Relaxed structures from a DFT study of CH4 adsorbed on Al-terminated Al3Ta(110) precovered with 17.9 Ta per nm²

They can include metastable forms and reference structures, such as a clean host or a free molecule. Learned potentials proposed many of the starting structures, and made any amorphous part.

A slab (Al66CH4Ta43), relaxed in rev-vdW-DF2 with the first 48 atoms held:
114
Lattice="10.8783 0 0 -2.7196 12.8247 0 0 0 27.5" pbc="T T F"
Al 1.36 2.138 6
Al 4.079 2.138 6
Al 6.799 2.138 6
Al 9.518 2.138 6
Al -1.36 6.412 6
Al 1.36 6.412 6
Al 4.079 6.412 6
Al 6.799 6.412 6
Al -1.36 10.687 6
Al 1.36 10.687 6
Al 4.079 10.687 6
Al 6.799 10.687 6
Al 0 0 7.36
Ta 2.72 0 7.36
Al 5.439 0 7.36
Ta 8.159 0 7.36
Ta 0 4.275 7.36
Al 2.72 4.275 7.36
Ta 5.439 4.275 7.36
Al 8.159 4.275 7.36
Al 0 8.55 7.36
Ta 2.72 8.55 7.36
Al 5.439 8.55 7.36
Ta 8.159 8.55 7.36
Al 1.36 2.138 8.72
Al 4.079 2.138 8.72
Al 6.799 2.138 8.72
Al 9.518 2.138 8.72
Al -1.36 6.412 8.72
Al 1.36 6.412 8.72
Al 4.079 6.412 8.72
Al 6.799 6.412 8.72
Al -1.36 10.687 8.72
Al 1.36 10.687 8.72
Al 4.079 10.687 8.72
Al 6.799 10.687 8.72
Ta 0 0 10.079
Al 2.72 0 10.079
Ta 5.439 0 10.079
Al 8.159 0 10.079
Al 0 4.275 10.079
Ta 2.72 4.275 10.079
Al 5.439 4.275 10.079
Ta 8.159 4.275 10.079
Ta 0 8.55 10.079
Al 2.72 8.55 10.079
Ta 5.439 8.55 10.079
Al 8.159 8.55 10.079
Al -1.359 6.411 11.444
Al 1.36 6.422 11.428
Al 4.077 6.412 11.439
Al -1.36 10.678 11.428
Al 1.359 10.689 11.444
Al 6.801 10.688 11.439
Al 1.36 2.137 11.527
Al 4.068 2.129 11.455
Al 6.799 2.138 11.457
Al 9.529 2.146 11.455
Al 6.796 6.404 11.456
Al 4.082 10.696 11.456
Al 0.01 0.021 12.77
Al 5.433 0.011 12.804
Ta 8.176 0.011 12.816
Ta 0.011 4.314 12.784
Al 2.709 4.254 12.77
Ta 5.422 4.264 12.816
Al 8.165 4.263 12.804
Al 0 8.55 12.77
Al 5.439 8.55 12.783
Ta 8.151 8.533 12.779
Ta 2.727 8.567 12.779
Ta -0.011 12.785 12.784
Al 3.986 2.116 14.189
Al 6.799 2.137 14.216
Al 9.611 2.159 14.189
Al 6.792 6.396 14.233
Al 1.384 6.479 14.161
Al 4.117 6.454 14.175
Al 9.478 6.451 14.184
Al -1.385 10.62 14.161
Al 1.4 10.649 14.185
Al 6.76 10.646 14.175
Al 4.085 10.703 14.233
Al 1.359 2.137 15.148
Ta 5.482 0.04 15.536
Ta 8.115 4.236 15.535
Ta 2.765 4.424 15.455
Ta 0 8.55 15.498
Ta 5.439 8.55 15.501
Ta 8.113 12.675 15.455
Ta -0.006 4.497 15.599
Ta 0.006 12.602 15.599
Ta 8.14 0.068 15.724
Ta 5.457 4.205 15.725
Ta 2.751 8.534 15.68
Ta 8.127 8.565 15.679
Ta 9.899 2.118 16.926
Ta 3.696 2.158 16.926
Ta 4.068 6.389 17.044
Ta 6.81 10.71 17.044
Ta 6.802 2.139 17.072
Ta 6.822 6.37 17.053
Ta -1.371 6.491 17.068
Ta 1.363 6.553 17.132
Ta -1.364 10.546 17.133
Ta 1.371 10.608 17.068
Ta 4.055 10.731 17.053
Ta 1.366 0.766 17.713
Ta 1.351 3.509 17.713
H 6.277 1.361 19.244
H 7.312 2.919 19.246
C 6.791 2.141 19.847
H 7.544 1.64 20.466
H 6.032 2.643 20.457

A slab (Al66CH4Ta43), relaxed in rev-vdW-DF2 with the first 48 atoms held:
114
Lattice="10.8783 0 0 -2.7196 12.8247 0 0 0 27.5" pbc="T T F"
Al 1.36 2.138 6
Al 4.079 2.138 6
Al 6.799 2.138 6
Al 9.518 2.138 6
Al -1.36 6.412 6
Al 1.36 6.412 6
Al 4.079 6.412 6
Al 6.799 6.412 6
Al -1.36 10.687 6
Al 1.36 10.687 6
Al 4.079 10.687 6
Al 6.799 10.687 6
Al 0 0 7.36
Ta 2.72 0 7.36
Al 5.439 0 7.36
Ta 8.159 0 7.36
Ta 0 4.275 7.36
Al 2.72 4.275 7.36
Ta 5.439 4.275 7.36
Al 8.159 4.275 7.36
Al 0 8.55 7.36
Ta 2.72 8.55 7.36
Al 5.439 8.55 7.36
Ta 8.159 8.55 7.36
Al 1.36 2.138 8.72
Al 4.079 2.138 8.72
Al 6.799 2.138 8.72
Al 9.518 2.138 8.72
Al -1.36 6.412 8.72
Al 1.36 6.412 8.72
Al 4.079 6.412 8.72
Al 6.799 6.412 8.72
Al -1.36 10.687 8.72
Al 1.36 10.687 8.72
Al 4.079 10.687 8.72
Al 6.799 10.687 8.72
Ta 0 0 10.079
Al 2.72 0 10.079
Ta 5.439 0 10.079
Al 8.159 0 10.079
Al 0 4.275 10.079
Ta 2.72 4.275 10.079
Al 5.439 4.275 10.079
Ta 8.159 4.275 10.079
Ta 0 8.55 10.079
Al 2.72 8.55 10.079
Ta 5.439 8.55 10.079
Al 8.159 8.55 10.079
Al -1.358 6.411 11.444
Al 1.36 6.422 11.428
Al 4.078 6.412 11.439
Al -1.359 10.678 11.428
Al 1.359 10.689 11.444
Al 6.801 10.688 11.439
Al 1.36 2.137 11.527
Al 4.069 2.129 11.455
Al 6.799 2.137 11.457
Al 9.53 2.146 11.455
Al 6.796 6.404 11.456
Al 4.083 10.696 11.456
Al 0.011 0.021 12.77
Al 5.434 0.011 12.804
Ta 8.177 0.011 12.816
Ta 0.012 4.314 12.784
Al 2.71 4.254 12.77
Ta 5.423 4.264 12.816
Al 8.166 4.263 12.804
Al 0.001 8.55 12.77
Al 5.44 8.55 12.783
Ta 8.152 8.533 12.779
Ta 2.728 8.567 12.779
Ta -0.01 12.785 12.784
Al 3.987 2.116 14.189
Al 6.8 2.137 14.216
Al 9.613 2.159 14.189
Al 6.794 6.396 14.233
Al 1.386 6.479 14.161
Al 4.119 6.454 14.175
Al 9.48 6.451 14.185
Al -1.383 10.62 14.161
Al 1.401 10.649 14.184
Al 6.762 10.646 14.175
Al 4.087 10.703 14.233
Al 1.361 2.137 15.147
Ta 5.484 0.039 15.535
Ta 8.116 4.235 15.536
Ta 2.767 4.424 15.455
Ta 0.001 8.55 15.498
Ta 5.44 8.55 15.501
Ta 8.114 12.675 15.455
Ta -0.005 4.497 15.599
Ta 0.007 12.602 15.599
Ta 8.141 0.07 15.725
Ta 5.459 4.206 15.724
Ta 2.752 8.535 15.679
Ta 8.129 8.565 15.68
Ta 9.902 2.117 16.926
Ta 3.699 2.157 16.925
Ta 4.07 6.389 17.044
Ta 6.811 10.711 17.044
Ta 6.798 2.136 17.073
Ta 6.825 6.368 17.054
Ta -1.369 6.492 17.068
Ta 1.365 6.554 17.132
Ta -1.362 10.545 17.132
Ta 1.372 10.608 17.068
Ta 4.057 10.731 17.054
Ta 1.369 0.766 17.713
Ta 1.354 3.508 17.713
H 6.243 1.389 19.248
H 7.372 2.881 19.242
C 6.808 2.136 19.847
H 7.534 1.591 20.461
H 6.086 2.685 20.462

A slab (Al66CH4Ta43), relaxed in rev-vdW-DF2 with the first 48 atoms held:
114
Lattice="10.8783 0 0 -2.7196 12.8247 0 0 0 27.5" pbc="T T F"
Al 1.36 2.138 6
Al 4.079 2.138 6
Al 6.799 2.138 6
Al 9.518 2.138 6
Al -1.36 6.412 6
Al 1.36 6.412 6
Al 4.079 6.412 6
Al 6.799 6.412 6
Al -1.36 10.687 6
Al 1.36 10.687 6
Al 4.079 10.687 6
Al 6.799 10.687 6
Al 0 0 7.36
Ta 2.72 0 7.36
Al 5.439 0 7.36
Ta 8.159 0 7.36
Ta 0 4.275 7.36
Al 2.72 4.275 7.36
Ta 5.439 4.275 7.36
Al 8.159 4.275 7.36
Al 0 8.55 7.36
Ta 2.72 8.55 7.36
Al 5.439 8.55 7.36
Ta 8.159 8.55 7.36
Al 1.36 2.138 8.72
Al 4.079 2.138 8.72
Al 6.799 2.138 8.72
Al 9.518 2.138 8.72
Al -1.36 6.412 8.72
Al 1.36 6.412 8.72
Al 4.079 6.412 8.72
Al 6.799 6.412 8.72
Al -1.36 10.687 8.72
Al 1.36 10.687 8.72
Al 4.079 10.687 8.72
Al 6.799 10.687 8.72
Ta 0 0 10.079
Al 2.72 0 10.079
Ta 5.439 0 10.079
Al 8.159 0 10.079
Al 0 4.275 10.079
Ta 2.72 4.275 10.079
Al 5.439 4.275 10.079
Ta 8.159 4.275 10.079
Ta 0 8.55 10.079
Al 2.72 8.55 10.079
Ta 5.439 8.55 10.079
Al 8.159 8.55 10.079
Al -1.359 6.411 11.444
Al 1.36 6.422 11.428
Al 4.077 6.412 11.439
Al -1.36 10.678 11.428
Al 1.359 10.689 11.444
Al 6.801 10.688 11.439
Al 1.36 2.137 11.527
Al 4.068 2.129 11.455
Al 6.799 2.138 11.457
Al 9.529 2.146 11.455
Al 6.796 6.404 11.456
Al 4.082 10.696 11.456
Al 0.01 0.021 12.77
Al 5.433 0.011 12.804
Ta 8.176 0.011 12.816
Ta 0.011 4.314 12.784
Al 2.709 4.254 12.77
Ta 5.422 4.264 12.816
Al 8.165 4.263 12.804
Al 0 8.55 12.77
Al 5.439 8.55 12.783
Ta 8.151 8.533 12.779
Ta 2.727 8.567 12.779
Ta -0.011 12.785 12.784
Al 3.986 2.116 14.189
Al 6.799 2.138 14.216
Al 9.612 2.159 14.189
Al 6.793 6.396 14.233
Al 1.384 6.479 14.161
Al 4.118 6.454 14.175
Al 9.478 6.451 14.184
Al -1.385 10.621 14.161
Al 1.4 10.649 14.184
Al 6.761 10.646 14.175
Al 4.085 10.703 14.233
Al 1.36 2.138 15.148
Ta 5.482 0.039 15.535
Ta 8.115 4.235 15.536
Ta 2.765 4.425 15.455
Ta 0 8.55 15.498
Ta 5.439 8.55 15.501
Ta 8.113 12.676 15.454
Ta -0.006 4.497 15.599
Ta 0.006 12.602 15.599
Ta 8.14 0.069 15.724
Ta 5.458 4.206 15.725
Ta 2.751 8.534 15.679
Ta 8.127 8.565 15.679
Ta 9.9 2.118 16.926
Ta 3.697 2.158 16.926
Ta 4.068 6.389 17.044
Ta 6.81 10.711 17.044
Ta 6.797 2.136 17.073
Ta 6.823 6.369 17.054
Ta -1.371 6.492 17.068
Ta 1.363 6.554 17.133
Ta -1.364 10.546 17.132
Ta 1.371 10.609 17.067
Ta 4.055 10.731 17.053
Ta 1.367 0.766 17.713
Ta 1.352 3.509 17.713
H 6.258 1.359 19.24
H 7.329 2.893 19.248
C 6.794 2.122 19.847
H 7.538 1.6 20.458
H 6.051 2.638 20.464

A slab (Al66CH4Ta43), relaxed in rev-vdW-DF2 with the first 48 atoms held:
114
Lattice="10.8783 0 0 -2.7196 12.8247 0 0 0 27.5" pbc="T T F"
Al 1.36 2.138 6
Al 4.079 2.138 6
Al 6.799 2.138 6
Al 9.518 2.138 6
Al -1.36 6.412 6
Al 1.36 6.412 6
Al 4.079 6.412 6
Al 6.799 6.412 6
Al -1.36 10.687 6
Al 1.36 10.687 6
Al 4.079 10.687 6
Al 6.799 10.687 6
Al 0 0 7.36
Ta 2.72 0 7.36
Al 5.439 0 7.36
Ta 8.159 0 7.36
Ta 0 4.275 7.36
Al 2.72 4.275 7.36
Ta 5.439 4.275 7.36
Al 8.159 4.275 7.36
Al 0 8.55 7.36
Ta 2.72 8.55 7.36
Al 5.439 8.55 7.36
Ta 8.159 8.55 7.36
Al 1.36 2.138 8.72
Al 4.079 2.138 8.72
Al 6.799 2.138 8.72
Al 9.518 2.138 8.72
Al -1.36 6.412 8.72
Al 1.36 6.412 8.72
Al 4.079 6.412 8.72
Al 6.799 6.412 8.72
Al -1.36 10.687 8.72
Al 1.36 10.687 8.72
Al 4.079 10.687 8.72
Al 6.799 10.687 8.72
Ta 0 0 10.079
Al 2.72 0 10.079
Ta 5.439 0 10.079
Al 8.159 0 10.079
Al 0 4.275 10.079
Ta 2.72 4.275 10.079
Al 5.439 4.275 10.079
Ta 8.159 4.275 10.079
Ta 0 8.55 10.079
Al 2.72 8.55 10.079
Ta 5.439 8.55 10.079
Al 8.159 8.55 10.079
Al -1.359 6.411 11.444
Al 1.36 6.422 11.43
Al 4.078 6.412 11.438
Al -1.36 10.677 11.429
Al 1.358 10.689 11.443
Al 6.802 10.687 11.44
Al 1.359 2.137 11.526
Al 4.068 2.129 11.457
Al 6.798 2.139 11.454
Al 9.528 2.147 11.455
Al 6.796 6.404 11.459
Al 4.083 10.695 11.454
Al 0.01 0.02 12.769
Al 5.433 0.011 12.797
Ta 8.176 0.012 12.811
Ta 0.01 4.314 12.78
Al 2.707 4.252 12.769
Ta 5.422 4.264 12.818
Al 8.164 4.267 12.807
Al 0 8.549 12.769
Al 5.44 8.549 12.788
Ta 8.151 8.531 12.785
Ta 2.728 8.568 12.777
Ta -0.012 12.786 12.785
Al 3.991 2.112 14.194
Al 6.798 2.14 14.204
Al 9.616 2.162 14.189
Al 6.794 6.395 14.247
Al 1.387 6.48 14.166
Al 4.116 6.456 14.173
Al 9.48 6.453 14.185
Al -1.387 10.619 14.161
Al 1.399 10.65 14.18
Al 6.763 10.643 14.177
Al 4.091 10.703 14.23
Al 1.366 2.135 15.149
Ta 5.481 0.034 15.52
Ta 8.116 4.23 15.542
Ta 2.774 4.416 15.451
Ta 0.001 8.558 15.493
Ta 5.441 8.553 15.512
Ta 8.118 12.678 15.454
Ta -0.004 4.493 15.593
Ta 0.007 12.598 15.601
Ta 8.151 0.086 15.71
Ta 5.465 4.2 15.729
Ta 2.753 8.55 15.677
Ta 8.12 8.57 15.698
Ta 9.904 2.116 16.934
Ta 3.708 2.151 16.937
Ta 6.764 2.082 17.043
Ta 4.052 6.379 17.031
Ta 6.81 10.742 17.047
Ta 4.059 10.762 17.05
Ta 6.826 6.359 17.096
Ta -1.359 6.484 17.054
Ta 1.366 6.561 17.127
Ta -1.364 10.544 17.137
Ta 1.369 10.599 17.07
Ta 1.367 0.768 17.714
Ta 1.36 3.51 17.707
H 6.367 5.495 19.23
H 7.136 7.205 19.281
C 6.733 6.341 19.856
H 7.538 5.957 20.493
H 5.89 6.703 20.456

A slab (Al66CH4Ta43), relaxed in rev-vdW-DF2 with the first 48 atoms held:
114
Lattice="10.8783 0 0 -2.7196 12.8247 0 0 0 27.5" pbc="T T F"
Al 1.36 2.138 6
Al 4.079 2.138 6
Al 6.799 2.138 6
Al 9.518 2.138 6
Al -1.36 6.412 6
Al 1.36 6.412 6
Al 4.079 6.412 6
Al 6.799 6.412 6
Al -1.36 10.687 6
Al 1.36 10.687 6
Al 4.079 10.687 6
Al 6.799 10.687 6
Al 0 0 7.36
Ta 2.72 0 7.36
Al 5.439 0 7.36
Ta 8.159 0 7.36
Ta 0 4.275 7.36
Al 2.72 4.275 7.36
Ta 5.439 4.275 7.36
Al 8.159 4.275 7.36
Al 0 8.55 7.36
Ta 2.72 8.55 7.36
Al 5.439 8.55 7.36
Ta 8.159 8.55 7.36
Al 1.36 2.138 8.72
Al 4.079 2.138 8.72
Al 6.799 2.138 8.72
Al 9.518 2.138 8.72
Al -1.36 6.412 8.72
Al 1.36 6.412 8.72
Al 4.079 6.412 8.72
Al 6.799 6.412 8.72
Al -1.36 10.687 8.72
Al 1.36 10.687 8.72
Al 4.079 10.687 8.72
Al 6.799 10.687 8.72
Ta 0 0 10.079
Al 2.72 0 10.079
Ta 5.439 0 10.079
Al 8.159 0 10.079
Al 0 4.275 10.079
Ta 2.72 4.275 10.079
Al 5.439 4.275 10.079
Ta 8.159 4.275 10.079
Ta 0 8.55 10.079
Al 2.72 8.55 10.079
Ta 5.439 8.55 10.079
Al 8.159 8.55 10.079
Al -1.358 6.409 11.447
Al 1.359 6.42 11.434
Al 4.077 6.41 11.439
Al -1.36 10.677 11.424
Al 1.359 10.688 11.44
Al 6.801 10.688 11.437
Al 1.361 2.142 11.528
Al 4.068 2.131 11.458
Al 6.799 2.138 11.453
Al 9.53 2.148 11.458
Al 6.797 6.403 11.456
Al 4.082 10.696 11.454
Al 0.012 0.026 12.768
Al 5.433 0.013 12.798
Ta 8.177 0.012 12.813
Ta 0.011 4.314 12.8
Al 2.709 4.258 12.786
Ta 5.423 4.263 12.814
Al 8.166 4.265 12.803
Al 0 8.546 12.767
Al 5.44 8.547 12.782
Ta 8.151 8.532 12.777
Ta 2.728 8.568 12.778
Ta -0.01 12.786 12.777
Al -1.39 10.621 14.149
Al 3.979 2.118 14.196
Al 6.793 2.138 14.202
Al 9.614 2.167 14.198
Al 6.788 6.393 14.236
Al 9.475 6.444 14.19
Al 1.379 6.48 14.174
Al 4.112 6.452 14.174
Al 6.757 10.644 14.168
Al 1.397 10.65 14.173
Al 4.086 10.708 14.229
Al 1.354 2.141 15.172
Ta 5.475 0.039 15.523
Ta 8.111 4.228 15.529
Ta 2.754 4.432 15.488
Ta -0.007 8.562 15.49
Ta 5.429 8.556 15.498
Ta 8.109 12.67 15.451
Ta -0.011 4.5 15.637
Ta 0.004 12.6 15.583
Ta 8.142 0.086 15.715
Ta 5.446 4.2 15.719
Ta 2.746 8.551 15.673
Ta 8.114 8.569 15.675
Ta 3.695 2.13 16.943
Ta 9.9 2.089 16.948
Ta 6.77 2.106 17.038
Ta 4.085 6.415 17.033
Ta 6.801 10.726 17.04
Ta 6.833 6.329 17.051
Ta -1.369 6.53 17.062
Ta 1.363 6.586 17.123
Ta -1.367 10.523 17.128
Ta 1.365 10.619 17.065
Ta 4.053 10.754 17.05
Ta 1.363 0.71 17.712
Ta 1.347 3.429 17.763
H 0.314 4.014 19.835
H 2.17 3.926 19.96
C 1.214 4.168 20.469
H 1.242 5.217 20.783
H 1.124 3.494 21.328
